When the neutral V_Na defect in NaBiTi2O6 (space group P4mm, #99) (supercell of 40 atoms) is calculated with r²SCAN (remark: doubtful), the total magnetic moment per cell is 0.185 Bohr magnetons and the maximum local spin moment is 0.015 Bohr magnetons.